Computed values

compound; space group; case; functional; remark; result
RbClF (110) surface; I4/mmm; 8.4 Å thick; HSE; -; theoretical Eg^dir 4.986 eV
ordered Sn0.3125Ge0.5625Si0.125; Cm; neutral germanium vacancy defect (site 7 of 9), simulation box of 48 atoms; GAM; -; DOS within ~0.4 eV of EF 0.164 states/eV per atom
Cu3InO6; Cmmm; silver on the copper site (4-fold site), 1 of 9 replaced; GGA-PBEsol; -; "DOS within ~0.4 eV of EF 0.611 states/eV per atom; spin polarization ratio near the Fermi energy -0.44 %; M_tot per cell 2.136 μ_B; maximum spin magnetic moment on a single atom 0.321 μ_B"
CoCuSn2; P-3m1; (10-10) surface, 3.4 Å film; r²SCAN; -; "DOS within ~0.2 eV of EF 0.548 states/eV per atom; spin polarization ratio near the Fermi energy 12.49 %; maximum spin magnetic moment on a single atom 1.886 μ_B"
MnCoO4; C2/m; sheet, 3 layers; rVV10; doubtful; E_vac − EF 7.79 eV
rock-salt HfC; Fm-3m; Ga substituting for Hf, 1 in 16; GGA-PBEsol; -; energy of substitution 5.87 eV
ordered ScAl0.5In1.5Te4; C2/m; -; r²SCAN; -; "mean bond length at the In site for 4-fold coordination 2.927 Å; mean bond length at the Al site for 4-fold coordination 2.820 Å"
D88 Zr5Si3; -; cadmium on the silicon site, 1 of 12 replaced; r2SCAN+rVV10; -; DOS within ~0.4 eV of EF 0.506 states/eV per atom
Pd5Au2Cu; Pbam; neutral Au-on-Cu antisite, 32-atom cell, from the pure elements; HSE; doubtful: it includes the strain energy of another functional's geometry; E_f 0.30 eV
Nb7ReRh8; Fmmm; close pair; MS0; -; DOS within ~0.4 eV of EF 0.728 states/eV per atom
Ga3B2NP4 (11-20) surface; R3m; 5.2 Å thick; r2SCAN+SOC; -; IP 5.41 eV
ordered Cd0.125Zn0.875S0.625Se0.375; P3m1; nitrogen on the sulfur site (site 2 of 5), 1 of 15 replaced; r2SCAN+D4; -; energy of substitution 3.77 eV
HgZn2S3; Cmc21; (110) surface, 7.6 Å film; GGA-PBEsol; -; theoretical bandgap 1.83 eV
VMoN; P4/nmm; (100) surface, 4.3 Å film; vdW-DF2; -; E_vac − EF 4.48 eV
Cs2RuF2I2Br2; Fmmm; -; HSE; -; theoretical bandgap 2.18 eV
CaIrZn2; Cmcm; -; HSEsol+SOC; -; theoretical bandgap 0.00 eV